First-principles data

Calculations on the reaction CH3CCH* → CH3CC* + H* on Mo(111) with harmonic transition-state theory on rev-vdW-DF2 (remark: this method missed its lab check on barriers) yield a log10 of the forward rate constant in s⁻¹ (200 °C) of 8.6, a log10 of the forward rate constant in s⁻¹ (300 °C) of 9.5, a log10 of the forward rate constant in s⁻¹ (400 °C) of 10.1, a log10 of the backward rate constant in s⁻¹ (300 °C, per site at unit coverages) of 5.3 and a log10 of the reaction probability per collision from the gas (300 °C) of 0.0.
Calculations on the reaction dmpd* + O* → CH3C(CH2)CHC(CH2)CH2* + OH* on Ru(10-15) (dmpd: 2,4-dimethylpentadienyl) with harmonic transition-state theory on r²SCAN+rVV10//rev-vdW-DF2 (remark: the same calculation in rev-vdW-DF2 missed its lab check on barriers) yield a log10 of the forward rate constant in s⁻¹ (200 °C, per site at unit coverages) of -4.9, a log10 of the forward rate constant in s⁻¹ (300 °C, per site at unit coverages) of -1.8, a log10 of the forward rate constant in s⁻¹ (400 °C, per site at unit coverages) of 0.4 and a log10 of the backward rate constant in s⁻¹ (300 °C, per site at unit coverages) of -0.1.